Calculated properties

Task: estimate the RPBE result for Ge1 Ni4 Si3 Ti4 in Pm, #6 (remark: doubtful: it includes the strain energy of another functional's geometry).
Answer: energy of mixing from TiNiGe and TiNiSi in the Pnma structure 0.040 meV/atom